r²SCAN predicts that Ta$_3$Ni$_2$Ga in C2/m, no. 12 (remark: the magnetic order is undecided) has a maximum local magnetic moment of 0.19 μ_B, a μ_0M_s of 0.02 T and a magnitude of the spin polarization at the Fermi level of 1 %.
r²SCAN predicts that Mg3Fe4Pd6ZnAl6 in P4/mmm has a maximum local magnetic moment of 2.22 μ_B, a μ_0M_s of 0.00 T, a magnitude of the spin polarization at the Fermi level of 0.00 % and an energy gain of the FM state over the most stable alternative spin configuration of -40.9 meV per magnetic atom.
r²SCAN+U gives Al$_2$VO$_4$ in Cmcm, no. 63 an enthalpy of formation of -3.00 eV/atom.
r²SCAN gives Zr$_3$Nb$_2$Sn$_3$ in I4/m, no. 87 an atomic volume of 21.1 Å3/atom.
HSE06 gives RhIr2S4 in Fd-3m a calculated band gap E$_g$ of 0.76 eV.
r²SCAN+rVV10 gives Fe$_3$CoB$_2$ in Fmm2, no. 42 a theoretical density of 7.69 g/cc, a decomposition energy ΔE$_d$ (compound minus competing phases) of 15 meV atom⁻¹, a cohesive energy (E$_{coh}$) of 5.64 eV/atom and a DOS at the Fermi level of 0.51 per eV per atom.
r²SCAN gives W$_7$Mo$_8$Co in Pm$\bar{3}$m, no. 221 a calculated band gap E$_g$ of 0.00 eV.
r²SCAN+rVV10 predicts that MgZnNiPtS4 in P4/nmm (remark: the magnetic order is undecided) has a magnetic moment of 0.10 μ_B/atom.
r²SCAN+rVV10 gives ordered InTe$_{0.5}$Se$_{2.5}$ in P1, no. 1 an enthalpy of formation of -0.40 eV/atom.
r²SCAN gives LaFe$_4$Al$_8$ in P1, no. 1 (remark: the magnetic order is undecided) a maximum local magnetic moment of 2.92 μ_B, a μ_0M_s of 0.00 T, a magnitude of the spin polarization at the Fermi level of 0.00 % and an energy gain of the FM state over the most stable alternative spin configuration of -5 meV per magnetic atom.
HSE06 predicts that Ni$_2$InAlO$_5$ in C2/m, no. 12 has a calculated band gap E$_g$ of 2.78 eV.
r²SCAN predicts that the (11-20) surface of YZnON in P3m1 has a specific surface energy of 1.42 J/m^2.